tetragonal Sb$_{2}$CrO$_{2}$Te$_{3}$ [I4/mmm], using the Sb$_{2}$CrO$_{2}$Se$_{3}$ cell parameters
functional: DFT-HSE06
computed VBM–CBM gap: 0.00 eV

BaPtZn2Ga [I4mm]
functional: BLYP
DOS within ~0.2 eV of E$_{F}$: 0.597 states/eV per atom